First-principles data

formula  system  method  remark  total energy minus the energies of bulk rutile (P42/mnm) and isolated H<sub>2</sub>O at 0 K [meV per cation]  bulk energy of the corresponding polymorph with respect to rutile (P42/mnm) [meV per cation]
free-standing (010)-cut slab of Pbca TiO<sub>2</sub> (brookite) containing 6 layers of metal atoms  top and bottom surfaces each with 2 H<sub>2</sub>O added per 47 Å², Miller indices of the 9.2 × 5.4 × 5.1 Å cell  r2SCAN on r2SCAN+rVV10 geometries  not checked against measurements; these methods wrongly put other TiO2 phases below rutile  28.0  -28.7